1. CaSb4V3 (Fmmm, orthorhombic): r2SCAN+rVV10 volumetric mass density 6.65 g/cm³, decomposition energy (negative if stable) 44 meV atom⁻¹, energy of cohesion 3.96 eV atom⁻¹, density of states at the Fermi level 0.46 per eV per atom
2. ordered Cs0.25K0.75F (I-43m, cubic): the Bethe-Salpeter equation (on r2SCAN's bands) Bethe-Salpeter binding energy E_b of the first singlet exciton 1.559 eV, energy of the first bright exciton relative to the lowest singlet exciton 7 meV, splitting between the lowest singlet and the first non-dark singlet 7 meV